Calculated properties

Compound & Symmetry & Functional & Remark & Result \\
\hline
Ag$_3$VTe$_4$ & P-43m, #215 & r²SCAN & - & density 5.59 g/cm³; energy above competing phases 55 meV/atom; cohesive energy 3.00 eV/atom \\
YThGe$_2$ & Cmcm, #63 & r²SCAN & - & formation energy -0.9 eV per atom \\
C15b MgCu$_4$Sn & - & r²SCAN & - & shear modulus 65 GPa; Young's modulus 164 GPa \\
CaPtSn$_2$ & Immm, #71 & r²SCAN & another defect is cheaper & energy of the cheapest swap of two unlike atoms 1.73 eV \\